Simulation summary

crystal  case  method  remark  IR band intensity per simulation cell (sum over both field directions parallel to the surface) [km/mol]
β-Si$_{3}$N$_{4}$(0001) with 6.0 NH$_{2}$/nm² and 6.0 NH/nm²  band of the N-H stretch of weakly hydrogen-bonded NH bonded to two Si (one mode per cell) at the reacting site before the step N-H* + SiH3(NiPr2) → N-SiH3* + HNiPr2, 1.5 nm² surface cell  PBEsol  not checked against measurements; rough, from few k-points  430